{"formula": "InGa4As5", "sg": "I-4m2", "case": "neutral As vacancy (site 3 of 3), 30-atom cell", "xc": "MS1", "calculated widest DOS gap near the Fermi level EF [eV]": 0.686, "calculated E_LUMO − E_HOMO [eV]": 0.000, "measured": "Ga0.8In0.2As (alloy, F-43m): band gap 1.13 eV (film, 300 K, direct; epitaxial single crystal on (100) GaAs, n = 1e17-1e18 cm-3, electroreflectance)"}
{"formula": "Pt3Ag5 intermetallic", "sg": "Cmmm, orthorhombic", "xc": "HSE06", "V/N [Å³ per atom]": 16.5}
{"formula": "Ti2In3 intermetallic", "sg": "P4/m, tetragonal", "case": "(110) face, d_slab = 9.5 Å", "xc": "r2SCAN", "density of states within about 0.2 eV of the Fermi energy [states/eV per atom]": 0.885}
{"formula": "Ga7AlTe4Se4", "sg": "P3m1, trigonal", "case": "Pb_{Ga} center (site 5 of 7), substituted fraction x = 1/21", "xc": "r2SCAN+D3(BJ)", "energy of substitution [eV]": 1.68}
{"formula": "chromium aluminum carbide", "sg": "R-3m, rhombohedral", "xc": "r2SCAN", "magnetization M [μ_B/atom]": 0.45}
{"formula": "mercury zinc telluride (Hg2ZnTe3)", "sg": "P3m1, trigonal", "case": "(11-20) face, d_slab = 4.5 Å", "xc": "PBEsol", "E_vac − E_CBM [eV]": 3.57}
{"formula": "MgGa5 intermetallic", "sg": "C2/m, monoclinic", "xc": "TASK", "density of states within about 0.2 eV of the Fermi energy [states/eV per atom]": 0.304}
{"formula": "In3Sn", "sg": "Pm-3m", "xc": "PBEsol", "remark": "doubtful", "density of states within about 0.2 eV of the Fermi energy [states/eV per atom]": 0.391, "Fermi-surface average of vF [10⁵ m/s]": 11.65}